First-principles data

Crystal & Symmetry & System & Theory & Result \\
\hline
MgHg3Te4 & P-43m & - & DFT-PBEsol & lowest optical phonon frequency at Γ (imaginary shown as negative) 17.77 1/cm; average lattice thermal conductivity at 300 K 1.186 W/(m·K); average κL at 300 K (isotopically pure) 1.189 W/(m·K) \\
ZrSe2I2 & C2/m & (001) biaxial strain, ε∥ = +2%, ε⊥ = 0 & HSE06+D3(BJ) & lowest optical phonon frequency at Γ (imaginary shown as negative) 45.56 1/cm \\
zincblende SiGe & - & uniaxial strain ∥ [001]: +3.6%, transverse dimensions constant & DFT-HSE06 & lowest optical phonon frequency at Γ (imaginary shown as negative) 407.1 1/cm \\
Zr2PtNiGe2 & R3m & - & MACE-MPA-0 (machine-learned potential) & lowest optical phonon frequency at Γ (imaginary shown as negative) 90.49 1/cm \\
WCo2 & Fd-3m & - & DFT-r2SCAN & lowest optical phonon frequency at Γ (imaginary shown as negative) 103.5 1/cm \\
AgZnAsO4 & I-4 & - & DFT-r2SCAN & lowest optical phonon frequency at Γ (imaginary shown as negative) 54.00 1/cm \\
Ni4Au & C2/m & - & PET-OMat-S (machine-learned potential) & lowest optical phonon frequency at Γ (imaginary shown as negative) 55.01 1/cm \\
Hf2SnS4TeSe & Cm & +2.25% shear strain between [100] and [010] & rVV10 & lowest optical phonon frequency at Γ (imaginary shown as negative) 37.93 1/cm \\